Computed values

compound	symmetry	system	theory	remark	calculated band gap [eV]
intermetallic EuCd₂Ag₃	Cmmm	-	DFT (PBEsol)	-	0.00
ordered GeS₀.₂₅Se₀.₂₅Te₀.₅	-	atomically thin sheet, in-plane strain: +2%, biaxial	rev-vdW-DF2	-	0.71
BaSr₂O₃ (barium strontium oxide)	P3̄m1	P3̄m1 ordering, 33% unlike pairs	rSCAN	-	3.15
ordered Hf₀.₅Zr₀.₅O₂	Pc	at 4 GPa	r2SCAN meta-GGA	-	4.42
rhombohedral KNbO₃	-	+1.6% biaxial strain parallel to (0001), zero out-of-plane strain	GW (G0W0@PBE)	-	4.12
ordered Ba₀.₅Ca₀.₅HfO₃	P4/mmm	-	r2SCAN meta-GGA	-	4.25
γ-Li3AsO4	Pnma	+0.75% biaxial strain in the (001) plane	PBE0@PBE	-	6.78
PbSrFeBiO6	F-43m	at 9 GPa	r2SCAN meta-GGA	not the ground state	0.00